First-principles data

formula	space group	case	functional	remark	result
bare NiAl(110)	-	ordered monolayer of the amine C4H11N (R-NH2 → RNH2*, R = butyl), 4.33 molecules per nm², 1 per cell	rev-vdW-DF2	not checked against measurements	reaction energy per molecule (from the uncoated surface and the gas, negative if favourable) -1.04 eV; reaction energy per area (from the uncoated surface and the gas, negative if favourable) -4.5 eV/nm²; work function of the uncoated surface 4.96 eV
Te-doped InAlP₂ (P4̅m2), 3.12% Te_P, 6.8×10²⁰ cm⁻³	-	ordered-alloy model without spin-orbit coupling, periodic arrangement of neutral dopant atoms, undoped bulk r2SCAN cell dimensions	TASK on r²SCAN geometries	not checked against measurements	shift of the valence band edge on doping (aligned at the host's cores) -0.040 eV; spectral weight kept by the valence band edge 99 %; share of the valence band edge on Te 3.0 %; shift of the conduction band edge on doping (aligned at the host's cores) -0.096 eV; spectral weight kept by the conduction band edge 93 %; share of the conduction band edge on Te 1.7 %
diamond cubic Si	Fd-3m	interstitial C next to interstitial F, net spin 1 μB at charge 0 and 0 μB at charge -1	HSE	from an extrapolated curve; such barriers missed their lab check, and real ones can be far lower	classical capture barrier from the configuration-coordinate curves (hole capture at charge -1) 1.39 eV
reaction IrCp(CO)2* → IrCp(CO)* + CO* on Ir(100)	-	-	optB88-vdW//rev-vdW-DF2	the same calculation in rev-vdW-DF2 missed its lab check; it probably has a faster way to split; no saddle, as the path falls straight to the products	energy of the proposed path's top relative to the gas-phase reactant -4.43 eV
amorphous Ta₂O₅ bearing 4.7 OH groups per square nanometer	-	C atom (bonded to 3 H and Si; one of 3 alike) of intact adsorbed SiMe3(NMe2), at a coverage of 0.79/nm²	PBEsol ΔSCF on r²SCAN+rVV10 geometries	not checked against measurements; one small patch, and a learned potential made the glass; the surface is metastable, as it has a lower form; at best metastable, as a reacted form is lower	core-level C 1s binding-energy shift (relative to C bonded to 3 H and Si in gaseous SiMe3(NMe2)) -1.00 eV
zinc-blende SiGe	F-43m	Ga on Si's site next to a vacancy of Ge, an ordered alloy, net spin 1 μB at charge 0 and 2 μB at charge -1	r²SCAN	the same atoms are lower as another defect; the spin is unsure; such values missed their lab check	emission width at 0 K (electron capture at charge 0) 0.09 eV; emission width at 0 K (hole capture at charge -1) 0.03 eV
AlInS₂Se in a single α-In₂Se₃-type layer with bottom-up stacking S, Al, Se, In, S	-	top-tetrahedral reversed form strained to the lattice of the bottom-tetrahedral polar form	HSE06 on r²SCAN+rVV10 geometries	not checked against measurements	energy relative to the polar form 64.00 meV per 5-atom cell; electrostatic potential step (vacuum above minus below) 1.623 V
polar orthorhombic (Pca21) Hf0.5Zr0.5O2 with Se on 6.25% of the anion sites	-	stress-free, one quasi-random Hf16Zr16O60Se4 cell, single domain, axis 1 the long one and 3 along the polarization as counted from fluorite	r²SCAN+rVV10	not checked against measurements	piezoelectric constant e33 -1.20 C/m²; piezoelectric constant e31 -1.28 C/m²; piezoelectric constant e32 -2.54 C/m²; piezoelectric constant e15 -0.29 C/m²; piezoelectric constant e24 0.55 C/m²
reaction (EtCp)* → cyclo[C(CH2CH2)CHCHCHCH]* + H* on Al/Ru-terminated RuAl(110)	-	-	optB88-vdW//rev-vdW-DF2	not checked against measurements	reaction energy (each species adsorbed separately) -0.11 eV
CH₂C(a) → CH₂(a) + C(a), Ti₅Si₃(0001), Si/Ti termination	-	-	rev-vdW-DF2	the program warned about an electronic state	C-C distance in the transition state (breaking bond) 1.79 Å; magnitude of the transition state's imaginary frequency (rigid slab) 470 cm-1; zero-point correction to the forward barrier -0.07 eV
sphalerite (ZnS)	-	zirconium substituting for zinc (Zr_{Zn})	DD-RSH-CAM	-	highest stable charge 2 e; lowest stable charge 0.00 e
amorphous phase of In-Ga-Zn-O with 10:1:1 cation stoichiometry	-	O atom (bonded to 3 In and 1 Ga at 1.91 to 2.30 Å), quenched, defect-free, sample ID 6	LAK on r²SCAN geometries	such values missed their lab check; a learned potential made the glass	quadrupole coupling C_Q of ¹⁷O 3.19 MHz
H interstitial in amorphous In-Ga-Zn-O (In:Ga:Zn = 2:1:3)	-	number of atoms: 162, sample index: 3	HISS + transition-state theory with r²SCAN prefactors	a learned potential made the glass; the activation energy is too high, to judge by measurements	log10 of the diffusivity's Arrhenius prefactor in cm²/s (charge +1, 100 to 400 °C) -0.8
uncovered (111) face of platinum	-	surface Pt atom (bonded to 9 Pt, and to O of the adsorbate; level with the adsorbate-free surface's top heavy atom; one of 2 alike) beside the adsorbed product of the step OMe* → O* + CH3* (earlier: OMe is adsorbed alone), at a coverage of 0.94/nm²	PBEsol ΔSCF on r²SCAN+rVV10 geometries	the program warned about the relaxation's electronic state; the product may have lower forms	core-level Pt 4f7/2 binding energy (from the Fermi level, calibrated to one measured line) 71.25 eV; core-level Pt 4f7/2 binding-energy shift (relative to the substrate's own line) 0.19 eV
NH₂ adsorbate on a clean TaC(100) substrate	-	coverage 0.78 × 10¹⁴ cm⁻², molecular state	rev-vdW-DF2	the same calculation in r2SCAN+rVV10 missed its lab check	adsorption energy (negative if bound) -3.15 eV
amorphous phase of In-Ga-Zn-O with 3:2:1 cation stoichiometry	-	In atom (neighbours O at 2.14, 2.15, 2.16, 2.20, 2.45 and 2.51 Å; nearest metal In at 3.17 Å; 2.19 Å from the defect) at an O vacancy (charge +2; the missing O was bonded to 2 In, 1 Ga and 1 Zn; nearest metals Ga at 2.0 Å, In at 2.1 Å, Zn at 2.2 Å, In at 2.2 Å and In at 3.4 Å)	LAK on r²SCAN geometries	such values missed their lab check, which had only other elements; a learned potential made the glass	quadrupole coupling C_Q of ¹¹⁵In -182 MHz; field-gradient asymmetry η 0.82
amorphous Ga-Zn-O with Ga:Zn = 1:1	-	O atom (neighbours Zn at 1.93 Å (which has 4 O), Ga at 1.95 Å (4 O), Zn at 2.07 Å (4 O), Zn at 2.16 Å (4 O)), no defects, quench #8, broadening = 1 eV, energy calibrated to expt. ZnO peak	LAK with a full core hole on r²SCAN geometries	such values missed their lab check; a learned potential made the glass	onset of the O K-edge absorption (where the cross-section reaches 0.25 Mb) 532.28 eV; centroid of the O K-edge absorption (over 528 to 548 eV) 538.15 eV; peak energy of the O K-edge absorption (the only peak) 534.7 eV
aqueous GeH₂F-SiH₃ + OH⁻ reaction (Ge–Si cleavage, SiGe cluster model)	-	3 added explicit waters, c(etchant) = 1 mol/L, along the associative path	ωB97M-V/C-PCM//B3LYP-D4	this method missed its lab check	Gibbs energy of the reactant complex relative to the separated reactants (25 °C) 38.4 kJ/mol; Gibbs energy of the first intermediate relative to the separated reactants (adduct, 25 °C) -16.4 kJ/mol; Gibbs energy of the second intermediate relative to the separated reactants (with the bond broken and a new group on the center, 25 °C) 73.9 kJ/mol; Gibbs energy of the third intermediate relative to the separated reactants (with the bond broken and a new group on the center, 25 °C) 67.5 kJ/mol; Gibbs energy of the fourth transition state relative to the separated reactants (H transfer, 25 °C) 69.9 kJ/mol; Gibbs energy of the product complex relative to the separated reactants (25 °C) -40.4 kJ/mol
gaseous Cr(C2H4)(CO)4	-	name: tetracarbonyl(ethylene)chromium	ωB97M-V//ωB97X-D3(BJ)	not checked against measurements; far from the other functionals; the double hybrid and the other functionals disagree; a ground state's spin is unsure	adiabatic ionization energy 6.96 eV
cubic AlAs (aluminum arsenide)	F4̄3m	Be_Al at the Al core of the perfect 60° dislocation, Burgers vector 1/2⟨110⟩, line along ⟨110⟩, glide plane (111), core structure: glide set, with a 5/7 ring and a single period, one defect per 16.1 Å of line	HSE06 on r²SCAN geometries	the same calculation in r2SCAN missed its lab check in Si; includes the potential of a charged line, which depends on the cell	binding energy to the dislocation (positive if they attract, Fermi level 0.43 eV above the valence band) 1.25 eV; binding energy to the dislocation (positive if they attract, Fermi level 1.48 eV above the valence band) 0.47 eV
slab model of the orthorhombic Pca21 Hf₀.₅Zr₀.₅O₂ (001) surface (free-standing, 6 cation layers)	-	polarization along c, alternating Hf and Zr planes, 1×2 surface cell, 2 × (OH⁻ on +P, H⁺ on −P), 1 Be on Hf sites and 1 O vacancy per 53 Å² cell, dopants in the surface cation layer on the +P side	one-shot HSE06 on r²SCAN+rVV10 orbitals and geometries	not checked against measurements; includes a lasting rearrangement of the host	solution energy (taking up wurtzite BeO and giving off monoclinic HfO2) 0.776 eV per Be
fluorinated bixbyite In2O3(111), with 10.1 F per nm²	-	recoil ejection of O from the surface, O knocked outward at 0° to the surface normal, starting 2.36 Å below the highest atom, 4 O-In bonds to the substrate, 1.78 nm² supercell at 0 K	r²SCAN	not checked against measurements	frozen-atom removal energy (to take neutral O far away with every atom frozen) 6.87 eV
bare Pd(111)	-	reaction NH3 → NH2* + H* (dissociative adsorption), 1.05 nm² cell	transition-state theory on RPBE//r²SCAN+rVV10	r2SCAN+rVV10 missed its lab check on barriers; its electronic state is in doubt	log10 of the rate constant of crossing the barrier in s⁻¹ (from the adsorbed state, 400 °C) 2.6
bond-breaking step CH₃CH₂I* → C₂H₅* + I* on chlorine-precovered molybdenum (110), 8.9 Cl nm⁻²	-	1.12 nm² surface supercell	harmonic transition-state theory on r²SCAN+rVV10//rev-vdW-DF2	the same calculation in rev-vdW-DF2 missed its lab check on clean surfaces' barriers; the layer rearranges into a higher form than its reference, and a lower one may exist; the barrier may be too high, as the path starts above the reactants' lowest state; the saddle is mainly another motion than the bond's breaking	log10 of the backward rate constant in s⁻¹ (300 °C, per site at unit coverages) 3.9
Zr→Al substitution (Zr in place of Al) at the Σ3 (111)[11̄0] symmetric tilt GB in CsCl-structure IrAl	-	solute coverage of one atom per 0.62 nm²	RPBE	not checked against measurements; the fracture surfaces are metastable	Rice-Wang change in the work of separation per solute atom (negative if embrittling) (solute at its most stable site on either fracture surface) 0.83 eV
amorphous In-Ga-Zn oxide (In:Ga:Zn = 1:1:2)	-	O atom (bonded to 1 In, 1 Ga and 1 Zn; 2.73 Å from the defect) at an O vacancy with one H 2.2 Å away (charge -1; as H on metal; the missing O was bonded to 2 Ga and 1 Zn; the metals nearest to the vacant site are Ga at 1.6 Å, Zn at 1.7 Å, Ga at 2.7 Å, Zn at 3.1 Å and Zn at 3.2 Å)	r²SCAN	not checked against measurements; a learned potential made the glass; metals trap two of the electrons, and in HSE06 such forms are almost never as stable as charge +1; includes a lasting rearrangement of the glass; without the cell's charged background, about 0.2 eV higher per unit of positive charge; with the core hole its sign may differ	initial-state O 1s binding-energy shift (relative to its element's mean in the defect-free film) -0.24 eV; initial-state O 1s binding-energy shift (relative to the same atom without the defect) -0.15 eV
F-terminated amorphous Al₂O₃ (7.2 F nm⁻²)	-	C atom (bonded to 3 H and C; one of 3 alike) of intact adsorbed GaEt3, at a coverage of 0.90/nm²	r²SCAN+rVV10	one small patch, and a learned potential made the glass; the surface is metastable, as it has a lower form; a bond of the surface opens	bond length C-H 1.09 Å; bond length C-C 1.53 Å; height above the adsorbate-free surface's top heavy atom 2.2 Å
wurtzite-type Al₀.₈₆Sc₀.₁₄N(0001) capacitor with Nb-terminated NbN(111) electrodes at zero bias	-	film thickness 8 cation planes, less abundant cation ordered in zigzag chains, rock-salt-structured NbN strained in-plane to match the film, atomically sharp interfaces, single-domain state	RPBE on r²SCAN+rVV10 geometries	the same calculation in r2SCAN+rVV10 missed its lab check; includes any change in the interface's bonding	change in the electron barrier on polarization switching (pointing away from the electrode minus toward it) -0.94 eV
Si–N bond cleavage in water of the SiRN model cluster Si(SiH₃)₂(NH₂)–NHSiH₃ by HF₂⁻	-	3 added explicit waters, c(etchant) = 1 mol/L, along the associative path	ωB97M-V/C-PCM//B3LYP-D4	this method missed its lab check; probably overstates the barrier, as another protonated group would leave first; ωB97M-V's Si-N barriers are far below those from measured etch rates	Gibbs energy barrier at 25 °C (largest rise from the reactants or any minimum reached first) 45.9 kJ/mol; log10 of the Eyring rate per bond in s⁻¹ (25 °C, 1 mol/L of etchant) 4.8
amorphous In-Ga oxide (In:Ga = 2:1)	-	O atom (bonded to 2 In and 1 Ga; 3.78 Å from the defect) at interstitial H (charge -1; as a hydroxyl; nearest metals In at 2.6 Å, In at 2.6 Å, Ga at 2.8 Å, Ga at 2.9 Å and In at 2.9 Å)	r²SCAN	not checked against measurements; a learned potential made the glass; it may ionize in a larger cell; metals trap two of the electrons, and in HSE06 such forms are almost never as stable as charge +1; includes a lasting rearrangement of the glass; without the cell's charged background, about 0.2 eV higher per unit of positive charge; with the core hole its sign may differ	initial-state O 1s binding-energy shift (relative to its element's mean in the defect-free film) 0.13 eV; initial-state O 1s binding-energy shift (relative to the same atom without the defect) 0.00 eV
cubic Y2O3	Ia-3	Ge on Y's site next to interstitial H, charge 0, C1 symmetry	RPBE at r²SCAN's lattice	-	bond length H-O (at the defect) 1.003 Å
4H-SiC	P6₃mc	pair made of boron substituting for carbon and beryllium substituting for silicon (B_{C}–Be_{Si}), 4H polytype, charge -2, spin 1/2, on the hexagonal site of Si and the quasi-cubic site of C, about Cs symmetry, nucleus: B with 3 Si at 1.91 Å and 1 Be at 2.12 Å, part of the defect and with the most spin	HSE	in a test radical the isotropic part was over 25% off the all-electron value	isotropic ¹¹B hyperfine coupling a 72.8 MHz; axial ¹¹B hyperfine coupling b (A∥ = a + 2b) 31.0 MHz